Computed values

## Al(NMe2)3 adsorbed on Si(100)-(2×1), with one OH and one H on each dimer, and every OH on the same side of the row, coverage 0.85 per nm², reacted: AlC6H19N3 (with H from the surface, on O)
ωB97M-V//r2SCAN+rVV10 results
remark: not checked against measurements; counts from the monomer, though the vapour can be largely dimers; other products may be lower
reactive adsorption energy from the gas (negative if exothermic): -3.07 eV

## O2 on amorphous SiO2 bearing 2.1 nm⁻² –OSi(CH3)3 and 2.1 nm⁻² OH, coverage 0.69 per nm², reacted: CH3O2 (with CH3 from the surface, on Si)
RPBE-D3//r2SCAN+rVV10 results
remark: not checked against measurements; one small patch, and a learned potential made the glass; the surface is metastable, as it has a lower form; other products may be lower
reactive adsorption energy from the gas (negative if exothermic): -1.48 eV

## ZnEt2 adsorbed on bare α-Al2O3(0001), coverage 0.73 per nm², reacted: split into ZnC2H5 (on O) and C2H5 (on Al), 1 Zn-C bond opened
RPBE-D3//r2SCAN+rVV10 results
remark: not checked against measurements; other products may be lower
reactive adsorption energy from the gas (negative if exothermic): -2.23 eV